DFT results

Formula	Method	Remark	Segregation energy from the same defect in bulk Al3Sc (negative if bound) [eV]
diffusion of the pair of substitutional Ag and a vacancy on Al sites along the Σ5 (310)[001] symmetric tilt grain boundary in L12 Al3Sc	DFT (PBEsol)	not checked against measurements	-1.49